Computed values

| Formula | System | Theory | Remark | Ir 4f7/2 core-electron binding energy (CEBE) from EF on a scale anchored to one measured line [eV] | EB(Ir 4f7/2) − EB(substrate Ir 4f7/2) [eV] | Initial-state contribution to the Ir 4f7/2 core-level shift relative to the substrate peak [eV] | Ir 4f7/2 core-level shift from the substrate line (final-state part only) [eV] |
|---|---|---|---|---|---|---|---|
| bare Ir(111) | surface Ir atom (bonded to 9 Ir, and to Si of the adsorbate; 0.1 Å above the adsorbate-free surface's top heavy atom) beside reacted SiH3 (split into SiH (on Ir) and 2 × H (on Ir)), coverage 0.98 per nm² | r²SCAN ΔSCF on r²SCAN+rVV10 geometries | its lab check passed, but had no case like this; other products may be lower | 60.44 | -0.37 | -0.51 | 0.14 |